[DFT-PBEsol] Co at the Σ9 (114)[1-10] symmetric tilt boundary in face-centred cubic Ir, solute concentration per unit boundary area: 0.8 nm⁻² (remark: the same calculation in r2SCAN missed its lab check; a lower structure may exist): strongest-binding-site segregation energy, relative to the most stable site in bulk Ir (negative if bound) = -0.34 eV